First-principles data

Formula  Symmetry  Method  Result
Rh3Zn4  R-3, no. 148  r²SCAN  electron–phonon coupling constant times mean square phonon energy in r2SCAN 49 meV²; logarithmic average phonon frequency ω_log in r2SCAN 14.0 meV
FeB-type HfSi  -  r²SCAN  electron–phonon coupling constant times mean square phonon energy in r2SCAN 111 meV²; electron-phonon-coupling-weighted log-average phonon energy 20.6 meV
Cs6KPt  C2/c, no. 15  r²SCAN  electron–phonon coupling constant times mean square phonon energy in r2SCAN 3 meV²; logarithmic average phonon frequency ω_log in r2SCAN 2.9 meV
YMoN2  Pnma, no. 62  r²SCAN  electron–phonon coupling constant times mean square phonon energy in r2SCAN 239 meV²; logarithmic average phonon frequency ω_log in r2SCAN 35.0 meV
Ta3Mo5  Immm, no. 71  r²SCAN  electron–phonon coupling constant times mean square phonon energy in r2SCAN 113 meV²; electron-phonon-coupling-weighted log-average phonon energy 20.5 meV
Y3HgTe2  Immm, no. 71  r²SCAN  electron–phonon coupling constant times mean square phonon energy in r2SCAN 38 meV²; logarithmic average phonon frequency ω_log in r2SCAN 9.8 meV
Ho5S7  C2/m  r²SCAN  electron–phonon coupling constant times mean square phonon energy in r2SCAN 106 meV²; electron-phonon-coupling-weighted log-average phonon energy 15.0 meV
Sc6Se2S  P21/c  r²SCAN  electron–phonon coupling constant times mean square phonon energy in r2SCAN 138 meV²; logarithmic average phonon frequency ω_log in r2SCAN 16.2 meV; depairing current density Jd of the defect-free crystal 0.00 MA/cm²